Computed values

When the reaction Ru(tmm)(CO)3 → Ru(tmm)(CO)2* + CO (Ru(tmm)(CO)3 = tricarbonyl(trimethylenemethane)ruthenium) on Si0.5Ge0.5(100)-(2×1), with one H on each dimer atom (1.22 nm² cell, gas at 10 Pa) is calculated with transition-state theory on rev-vdW-DF2//r2SCAN+rVV10 (remark: this method missed its lab check on sticking probabilities; one random arrangement of the alloy; with estimated vibrations), the common logarithm of the net per-site reaction rate in s⁻¹ at 150 °C, competition from other reactions ignored is -18.7, the common logarithm of the net per-site reaction rate in s⁻¹ at 250 °C, competition from other reactions ignored is -15.3, the common logarithm of the net per-site reaction rate in s⁻¹ at 350 °C, competition from other reactions ignored is -12.9 and the common logarithm of the net per-site reaction rate in s⁻¹ at 450 °C, competition from other reactions ignored is -11.2. When the reaction acac* → CH3C(CH)O* + CH3CO* on Ni/Si-terminated NiSi(111) (acac: acetylacetonate) is calculated with optB88-vdW//rev-vdW-DF2 (remark: the same calculation in rev-vdW-DF2 missed its lab check; the barrier may be too low, as DFT didn't follow the whole path), the intrinsic activation energy of the surface step, from the adsorbed reactant is 0.69 eV. We ran r2SCAN+rVV10 on the reaction SiH3CH3(g) → SiH2CH3* + H* (dissociative adsorption) at the two atoms of one dimer (bare Si and bare Si) on clean Si(001)-(2×1) with one Sn atom in the nearest equivalent top-layer site not bonded to the reaction site (surface cell area 2.36 nm²) and found that its bond distance of the new Si-Si bond in the product state is 2.34 Å and its H–Si distance for the bond formed in the reaction, in the product is 1.49 Å. When a free-standing 0.49 nm thick (100) film of Ni2Si [Pnma] (atomic layers: 12, termination: Ni on both faces, as-cut spacing to next Ni layer: 0.63 Å) is calculated with r2SCAN meta-GGA (remark: this method missed its lab check on elements' work functions), the work function Φ is 4.87 eV.